First-principles data

compound & system & method & remark & core-level Ru 3d5/2 binding energy (from the Fermi level, calibrated to one measured line) [eV] & core-level Ru 3d5/2 binding-energy shift (relative to the substrate's own line) [eV] & initial-state part of the Ru 3d5/2 shift (relative to the substrate's own line) [eV] & final-state (screening) part of the Ru 3d5/2 shift (relative to the substrate's own line) [eV] \\
\hline
bare Ru(0001) surface & surface Ru atom (bonded to 9 Ru, and to N and C of the adsorbate; 0.1 Å below the adsorbate-free surface's top heavy atom; one of 2 alike) beside intact adsorbed 1,3-dimethylimidazol-2-ylidene, θ = 0.99 nm⁻² & r2SCAN ΔSCF on r2SCAN+rVV10 geometries & its lab check passed, but had no case like this & 279.94 & -0.06 & -0.07 & 0.01 \\